DFT results

[r2SCAN] monoclinic ordered W0.6Mo0.4N (Cm, monoclinic), neutral W-site vacancy (VW) (site 3 of 3), 30 atoms per supercell: average outward relaxation of the first-neighbor shell around the defect = 0.072 Å, maximum host-atom displacement = 0.144 Å
[PBE] hexagonal ordered Ta0.5Nb0.5C (P-6m2, hexagonal), neutral Ta-on-Nb antisite (TaNb), 32 atoms per supercell: average outward relaxation of the first-neighbor shell around the defect = -0.010 Å, maximum host-atom displacement = 0.010 Å
[PBE] trigonal In3GaAl2N6 (P3m1, trigonal), neutral N-site vacancy (VN) (next to 1 Ga and 3 In), 36 atoms per supercell: average outward relaxation of the first-neighbor shell around the defect = -0.061 Å, maximum host-atom displacement = 0.210 Å
[PBEsol] rhombohedral ordered Mg0.5Zn0.5GeO3 (R3, rhombohedral), neutral Zn-site vacancy (VZn), 40 atoms per supercell: average outward relaxation of the first-neighbor shell around the defect = 0.081 Å, maximum host-atom displacement = 0.125 Å
[PBEsol] rock-salt PbTe (Fm-3m, cubic), neutral Te-site vacancy (VTe), 32 atoms per supercell: average outward relaxation of the first-neighbor shell around the defect = -0.118 Å, maximum host-atom displacement = 0.452 Å
[r2SCAN] Cd2Sn2AsP3 (C2), neutral As vacancy, 32-atom cell: average outward relaxation of the first-neighbor shell around the defect = 0.003 Å, maximum host-atom displacement = 0.367 Å
[r2SCAN] InGa2AlP4 (Amm2), neutral In-on-Al antisite, 32-atom cell: average outward relaxation of the first-neighbor shell around the defect = 0.135 Å, maximum host-atom displacement = 0.143 Å
[PBEsol] tetragonal Sr2ScVO6 (I4/m, tetragonal), neutral O-site vacancy (v_O) (6-fold site), 30 atoms per supercell: average outward relaxation of the first-neighbor shell around the defect = 0.196 Å, maximum host-atom displacement = 0.471 Å
[PBE] Cd2Mn3O8 (P63mc), neutral Cd vacancy (6-fold site), 26-atom cell: average outward relaxation of the first-neighbor shell around the defect = 0.098 Å, maximum host-atom displacement = 0.139 Å
[PBE+D3(BJ)] WMoSSe3 (P3m1), neutral Se-on-W antisite, 24-atom cell: average outward relaxation of the first-neighbor shell around the defect = 0.077 Å, maximum host-atom displacement = 0.155 Å
[PBEsol] TaMo2CrN4 (P3m1), neutral Ta-on-Cr antisite, 32-atom cell (remark: doubtful): average outward relaxation of the first-neighbor shell around the defect = 0.053 Å, maximum host-atom displacement = 0.103 Å
[PBE] Ta4C3 (R3m), neutral Ta vacancy (site 1 of 4), 28-atom cell: average outward relaxation of the first-neighbor shell around the defect = 0.037 Å, maximum host-atom displacement = 0.088 Å